| crystal | system | functional | remark | ΔE‡ relative to the separated reactants [eV] | activation barrier from the adsorbed state [eV] | shift of the transition-state energy by the inhibitor, inhibited less uninhibited surface, each at its best site [eV] | energy change of reaction from isolated reactants to adsorbed products [eV] |
|---|---|---|---|---|---|---|---|
| pristine (100) surface of TiN | reaction AlHMe2 → C2H6Al* + H* (by C-H scission, on the surface's metal atoms; AlHMe2 = hydridodimethylaluminium) at a full inhibitor layer of aniline (bound by aniline → C6H6N* + ½ H2; 4.5 per nm²), less one molecule per cell,, simulation cell cross-section 1.78 nm² | optB88-vdW//r²SCAN+rVV10 | not checked against measurements | 0.49 | 2.32 | 0.96 | -0.65 |